Computed values

compound  space group  functional  ρ_calc [g/cm^3]  decomposition energy (negative if stable) [meV/atom]
monoclinic SiTeSe  No. 14  r²SCAN+D4  4.16  14